Within DFT (r2SCAN), YNbAl$_{4}$ (F$\bar{4}$3m, no. 216) is found to have a spectral reflectance R(λ) at 450 nm of 54 %, a spectral reflectance R(λ) at 550 nm of 57 %, a spectral reflectance R(λ) at 633 nm of 56 % and a spectral reflectance R(λ) at 650 nm of 57 %. Mg$_{3}$NiGa$_{3}$ (C2/m, no. 12) was studied in DFT (r2SCAN), where its V$_{zz}$(Ni) equals -1.37 ×10²¹ V/m², its EFG asymmetry parameter η at the Ni site equals 0.08, its magnitude of the Ni quadrupole coupling constant equals 5.35 MHz and its position of the highest-frequency peak in the nickel NQR spectrum equals 2.68 MHz.